First-principles data

Crystal & Symmetry & Case & Theory & Remark & Result \\
\hline
CF$_{2}$(ads) on a-Ta$_{2}$O$_{5}$, OH site density 4.7 /nm² & - & adsorbed without dissociation, 0.79/nm² & HSE06-D3//r2SCAN+rVV10 & not checked against measurements; one small patch, and a learned potential made the glass; the surface is metastable, as it has a lower form; at best metastable, as a reacted form is lower in r2SCAN+rVV10; a bond of the surface opens & electronic adsorption energy ΔE$_{ads}$, exothermic negative -1.36 eV \\
HfZrO4 & Pc & Ga on Hf's site next to La on Zr's site, polar orthorhombic phase, Hf and Zr in alternate (001) planes, charge -1, spin 1/2, about C1 symmetry, nucleus: Zr with 7 O at 2.05 to 2.30 Å, 2.15 Å from the atom with the most spin & DD-PBE0 on HSE06 geometries & this charge is never the stable one & e²qQ/h (⁹¹Zr) 36.2 MHz; N↑ − N↓ in the atom's Voronoi cell -0.018 electrons \\
an O vacancy near the interface of HfO2/SiO2 on Si(001) (model 2) & - & 3.7 Å into the amorphous HfO2 from interface 3, the second interface of SiO2 with HfO2, at a site bonded to 3 Hf & HISS & one site in one model; a lower structure may be missing; the same calculation in HSE06 missed its lab check & thermodynamic transition level ε(+2/0) relative to the Si valence band maximum 1.37 eV \\
ZrB2 & P6/mmm & C trapped at a vacancy of B & PBEsol on rescaled r2SCAN geometries & not checked against measurements & common logarithm of the vacancy content per matrix atom that puts half of the C in C–vacancy complexes at 100 °C -85.6; common logarithm of the vacancy content per matrix atom that puts half of the C in C–vacancy complexes at 400 °C -47.5; common logarithm of the vacancy content per matrix atom that puts half of the C in C–vacancy complexes at 800 °C -29.9 \\
buckled-dimer Si$_{0.5}$Ge$_{0.5}$(100)p(2×2) surface without adsorbates & - & Si atom (in H6NSi2; bonded to 3 H and N; one of 2 alike) of reacted trisilylamine (split into SiH3 (on Ge) and H6NSi2 (on Si)), 0.82 nm⁻² coverage & r2SCAN ΔSCF on r2SCAN+rVV10 geometries & not checked against measurements; one random arrangement of the alloy; other products may be lower & Si 2p3/2 binding energy shift relative to Si bonded to 3 H and N in gas-phase SiH$_{3}$(NSi$_{2}$H$_{6}$) -1.47 eV; ΔE$_{i}$ of the Si 2p3/2 level w.r.t. Si bonded to 3 H and N in gaseous SiH$_{3}$(NSi$_{2}$H$_{6}$) 0.28 eV; final-state (screening) contribution to the Si 2p3/2 core-level shift relative to Si bonded to 3 H and N in gaseous SiH$_{3}$(NSi$_{2}$H$_{6}$) -1.75 eV \\
the reaction Cu(P(CH3)3)(acac)* → Cu(acac)* + P(CH3)3* on Al-terminated θ-CuAl2(001) precovered with 15.9 Al per nm² & - & 1.83 nm² cell, acac: acetylacetonate & harmonic transition-state theory on optB88-vdW//rev-vdW-DF2 & the same calculation in rev-vdW-DF2 missed its lab check on clean surfaces' barriers; an adsorbed state may be short-lived; may be too fast, as any rise to the separated fragments isn't counted & log10(k$_{f}$/s⁻¹) at 200 °C 10.0; log10(k$_{f}$/s⁻¹) at 300 °C 10.8; log10(k$_{f}$/s⁻¹) at 400 °C 11.3 \\
clean a-Al$_{2}$O$_{3}$ slab & - & surface O atom (bonded to 2 Al, and to Al of the adsorbate; level with the adsorbate-free surface's top heavy atom) beside intact adsorbed AlMe3, 0.90 nm⁻² coverage & r2SCAN ΔSCF on r2SCAN+rVV10 geometries & its lab check passed, but had no case like this; one small patch, and a learned potential made the glass; at best metastable, as a reacted form is lower & BE(O 1s) relative to E$_{vac}$ of the surface prior to adsorption (single-line experimental calibration) 536.75 eV; O 1s binding energy shift relative to the substrate peak -0.12 eV; initial-state O 1s chemical shift referenced to the substrate signal -0.23 eV; relaxation contribution to the O 1s chemical shift with respect to the substrate peak 0.11 eV \\
monoclinic hafnium oxide & - & carbon–tin complex (C$_{\mathrm{O}}$–Sn$_{\mathrm{Hf}}$), O site, CN = 3 (Hf), d$_{avg}$ = 2.08 Å, M = 2 μB (q = 0), 1 μB (q = -1), metastable at q = -1 & HSE06 & one charge is never the lowest (negative U); the spin is unsure; such values missed their lab check & emission FWHM at 0 K for electron capture in charge state 0 0.52 eV \\